Calculated properties

Crystal & Space group & Functional & Remark & Bulk modulus divided by modulus of rigidity & v$_l$ [km s⁻¹] & Transverse sound velocity [km s⁻¹] & Average speed of sound [km s⁻¹] & T$_D$ [K] & κ$_L$,min [W m⁻¹ K⁻¹] \\
\hline
tetragonal Sn$_3$AsSe$_2$ & I4/mmm & r2SCAN+rVV10 & metallic, and in good metals electrons carry most of the heat & 2.05 & 3.87 & 2.10 & 2.35 & 237 & 0.52 \\